{"formula": "Y6AuBi2 intermetallic", "sg": "P-62m", "xc": "r2SCAN+rVV10", "Vzz at the Au nucleus [×10²¹ V/m²]": 13.9, "asymmetry parameter η of the Au EFG tensor": 0.00, "Au quadrupolar coupling magnitude [MHz]": 184, "position of the highest-frequency peak in the gold NQR spectrum [MHz]": 92.0}
{"formula": "HgGaPaO5 (mercury gallium protactinium oxide)", "sg": "C2/c", "xc": "r2SCAN", "Vzz at the Hg nucleus [×10²¹ V/m²]": -42.9, "asymmetry parameter η of the Hg EFG tensor": 0.86, "Hg quadrupolar coupling magnitude [MHz]": 401, "position of the highest-frequency peak in the mercury NQR spectrum [MHz]": 224}
{"formula": "AuGaS2 (gold gallium sulfide)", "sg": "Cc", "xc": "r2SCAN", "Vzz at the Au nucleus [×10²¹ V/m²]": -45.8, "asymmetry parameter η of the Au EFG tensor": 0.28, "Au quadrupolar coupling magnitude [MHz]": 606, "position of the highest-frequency peak in the gold NQR spectrum [MHz]": 307}
{"formula": "Sr2BiOsO6 (strontium bismuth osmium oxide)", "sg": "C2/m", "xc": "r2SCAN", "Vzz at the Bi nucleus [×10²¹ V/m²]": -1.32, "asymmetry parameter η of the Bi EFG tensor": 0.69}
{"formula": "PdPtSb4 (palladium platinum antimonide)", "sg": "P2_1/c", "xc": "r2SCAN", "Vzz at the Pt nucleus [×10²¹ V/m²]": -6.22, "asymmetry parameter η of the Pt EFG tensor": 0.28}
{"formula": "BaIrAl4", "sg": "Pmma", "xc": "r2SCAN", "Vzz at the Ir nucleus [×10²¹ V/m²]": 11.0, "asymmetry parameter η of the Ir EFG tensor": 0.79}
{"formula": "BaPt2Zn9 intermetallic", "sg": "I4_1/amd", "xc": "r2SCAN", "Vzz at the Pt nucleus [×10²¹ V/m²]": 17.1, "asymmetry parameter η of the Pt EFG tensor": 0.29}
{"formula": "SrIrIn4 intermetallic", "sg": "Pmma", "xc": "r2SCAN", "Vzz at the Ir nucleus [×10²¹ V/m²]": 1.32, "asymmetry parameter η of the Ir EFG tensor": 0.87}
{"formula": "Al2AuIr2NiTi2", "sg": "P-4m2", "xc": "r2SCAN", "Vzz at the Au nucleus [×10²¹ V/m²]": 9.45, "asymmetry parameter η of the Au EFG tensor": 0.00, "Au quadrupolar coupling magnitude [MHz]": 125, "position of the highest-frequency peak in the gold NQR spectrum [MHz]": 62.5}
{"formula": "K2IrNH3Cl5", "sg": "Pnma", "xc": "r2SCAN", "Vzz at the Ir nucleus [×10²¹ V/m²]": -12.8, "asymmetry parameter η of the Ir EFG tensor": 0.09}
{"formula": "Zr3Ir2PtAl3", "sg": "P-62m", "xc": "r2SCAN", "Vzz at the Ir nucleus [×10²¹ V/m²]": 44.8, "asymmetry parameter η of the Ir EFG tensor": 0.00}
{"formula": "HfPdAu intermetallic", "sg": "I4mm", "xc": "r2SCAN", "Vzz at the Au nucleus [×10²¹ V/m²]": -18.6, "asymmetry parameter η of the Au EFG tensor": 0.00, "Au quadrupolar coupling magnitude [MHz]": 246, "position of the highest-frequency peak in the gold NQR spectrum [MHz]": 123}
{"formula": "Ti3Rh2Pt intermetallic", "sg": "P4/mmm", "xc": "r2SCAN", "Vzz at the Pt nucleus [×10²¹ V/m²]": -6.35, "asymmetry parameter η of the Pt EFG tensor": 0.00}
{"formula": "Ti4AuC3 (titanium gold carbide)", "sg": "P6_3/mmc", "xc": "r2SCAN", "Vzz at the Au nucleus [×10²¹ V/m²]": -35.7, "asymmetry parameter η of the Au EFG tensor": 0.00, "Au quadrupolar coupling magnitude [MHz]": 472, "position of the highest-frequency peak in the gold NQR spectrum [MHz]": 236}
{"formula": "IrF6", "sg": "Pnma", "xc": "r2SCAN+rVV10", "Vzz at the Ir nucleus [×10²¹ V/m²]": 0.51, "asymmetry parameter η of the Ir EFG tensor": 0.13, "Ir quadrupolar coupling magnitude [MHz]": 10.1, "position of the highest-frequency peak in the iridium NQR spectrum [MHz]": 5.06}
{"formula": "HfFePt2 intermetallic", "sg": "I4/mmm", "xc": "r2SCAN", "Vzz at the Hf nucleus [×10²¹ V/m²]": -5.18, "Hf quadrupolar coupling magnitude [MHz]": 422, "position of the highest-frequency peak in the hafnium NQR spectrum [MHz]": 90.5}
{"formula": "Tl2SrHgBr6 (thallium strontium mercury bromide)", "sg": "R3", "xc": "r2SCAN+rVV10", "Vzz at the Hg nucleus [×10²¹ V/m²]": 3.51, "asymmetry parameter η of the Hg EFG tensor": 0.00}
{"formula": "PtCuAuZn intermetallic", "sg": "Pmmm", "xc": "r2SCAN", "Vzz at the Pt nucleus [×10²¹ V/m²]": -11.5, "asymmetry parameter η of the Pt EFG tensor": 0.54}
{"formula": "SrPtZnGa intermetallic", "sg": "R3m", "xc": "r2SCAN", "Vzz at the Pt nucleus [×10²¹ V/m²]": 26.0, "asymmetry parameter η of the Pt EFG tensor": 0.00}
{"formula": "CsHgPaCl6 (cesium mercury protactinium chloride)", "sg": "P-31c", "xc": "r2SCAN+rVV10", "Vzz at the Hg nucleus [×10²¹ V/m²]": 2.52, "asymmetry parameter η of the Hg EFG tensor": 0.00}
{"formula": "Pt2Ag13 intermetallic", "sg": "P-1", "xc": "r2SCAN", "Vzz at the Pt nucleus [×10²¹ V/m²]": -3.03, "asymmetry parameter η of the Pt EFG tensor": 0.66}
{"formula": "PdCu2Au", "sg": "Pmmn", "xc": "r2SCAN", "Vzz at the Au nucleus [×10²¹ V/m²]": -5.11, "asymmetry parameter η of the Au EFG tensor": 0.19}
{"formula": "CaY2Pt2", "sg": "P4/mbm", "xc": "r2SCAN", "Vzz at the Pt nucleus [×10²¹ V/m²]": -12.1, "asymmetry parameter η of the Pt EFG tensor": 0.69}
{"formula": "RhPt2Al4", "sg": "R-3m", "xc": "r2SCAN", "Vzz at the Pt nucleus [×10²¹ V/m²]": -3.62, "asymmetry parameter η of the Pt EFG tensor": 0.00}
{"formula": "TaNb2Au2", "sg": "I4/mmm", "xc": "r2SCAN", "Vzz at the Au nucleus [×10²¹ V/m²]": -8.53, "asymmetry parameter η of the Au EFG tensor": 0.00, "Au quadrupolar coupling magnitude [MHz]": 113, "position of the highest-frequency peak in the gold NQR spectrum [MHz]": 56.4}
{"formula": "MnCoIr6 intermetallic", "sg": "P4/mmm", "xc": "r2SCAN", "Vzz at the Co nucleus [×10²¹ V/m²]": -0.31}
{"formula": "Cr4RuIr3 intermetallic", "sg": "I4/mmm", "xc": "r2SCAN", "Vzz at the Ru nucleus [×10²¹ V/m²]": 2.02}
{"formula": "PdIr2Mg3Y2La", "sg": "Amm2", "xc": "r2SCAN", "Vzz at the Ir nucleus [×10²¹ V/m²]": 17.9, "asymmetry parameter η of the Ir EFG tensor": 0.85, "Ir quadrupolar coupling magnitude [MHz]": 354, "position of the highest-frequency peak in the iridium NQR spectrum [MHz]": 197}
{"formula": "K4Ce3AgS8 (potassium cerium silver sulfide)", "sg": "R-3m", "xc": "r2SCAN+rVV10", "Vzz at the Ag nucleus [×10²¹ V/m²]": 2.83, "asymmetry parameter η of the Ag EFG tensor": 0.00}
{"formula": "Cs6AuH4 (cesium gold hydride)", "sg": "Cmcm", "xc": "r2SCAN+rVV10", "Vzz at the Au nucleus [×10²¹ V/m²]": 10.5, "asymmetry parameter η of the Au EFG tensor": 0.88, "Au quadrupolar coupling magnitude [MHz]": 138, "position of the highest-frequency peak in the gold NQR spectrum [MHz]": 77.5}
{"formula": "AuIrS2 (gold iridium sulfide)", "sg": "C2/c", "xc": "r2SCAN", "Vzz at the Au nucleus [×10²¹ V/m²]": -38.1, "asymmetry parameter η of the Au EFG tensor": 0.20, "Au quadrupolar coupling magnitude [MHz]": 504, "position of the highest-frequency peak in the gold NQR spectrum [MHz]": 254, "Vzz at the Ir nucleus [×10²¹ V/m²]": 20.7, "asymmetry parameter η of the Ir EFG tensor": 0.74}
{"formula": "Fe6Co5Ir intermetallic", "sg": "Immm", "xc": "r2SCAN", "Vzz at the Ir nucleus [×10²¹ V/m²]": 1.16, "asymmetry parameter η of the Ir EFG tensor": 0.05, "Ir quadrupolar coupling magnitude [MHz]": 22.9, "position of the highest-frequency peak in the iridium NQR spectrum [MHz]": 11.4}